Simulation summary

At the HSE06 level, Hf_In near the a-HfO$_{2}$/a-In$_{3}$GaZn$_{2}$O$_{8}$ interface (at a depth of 3.1 Å in amorphous In$_{3}$GaZn$_{2}$O$_{8}$ from interface 1) (remark: one site in one model; shallow levels aren't counted) shows a thermodynamically stable charge state for all Fermi levels in the gap of amorphous In$_{3}$GaZn$_{2}$O$_{8}$ of 1 e.

At the HISS level, H_i near the a-Al$_{2}$O$_{3}$/a-In$_{3}$GaZn$_{2}$O$_{8}$ interface (0.5 Å inside a-Al$_{2}$O$_{3}$ from interface 2, coordinated by 1 O (q = +1) or by 1 In and 1 Zn (q = -1)) (remark: one site in one model; shallow levels aren't counted; its depth differs with its charge) shows a thermodynamically stable charge state for all Fermi levels in the gap of amorphous In$_{3}$GaZn$_{2}$O$_{8}$ of 1 e.